With PBEsol on HSE06 geometries, we obtain for C_O in cubic indium oxide (charge +3, spin 1/2, about C1 symmetry, nucleus: In with 6 O at 2.13 to 2.20 Å, 6.4 Å from the atom with the most spin) (remark: this charge is never the stable one) an indium-115 quadrupole coupling constant eQV_zz/h of -114 MHz and a Voronoi spin population of the atom of 0.005 electrons.